DFT results

When the reaction Si-N + HCl → Si-Cl + H-N of one molecule with one Si-N bond in amorphous Si2N2O (at one 1.73 Å bond picked for a low transition state, with the attacked Si bonded to 1 O and 3 N, and the leaving N to 3 Si at angles of 93° and 156° to the bond) is calculated with transition-state theory on r²SCAN+rVV10 (remark: not checked against measurements; a learned potential made the glass; rough, as the saddle's unstable mode wasn't resolved; the attacked bond doesn't fully break; a higher saddle may lie on the way; no tunnelling or back reaction), the log10 of the prefactor in s⁻¹ (including the zero-point term, 900 °C) is 12.2.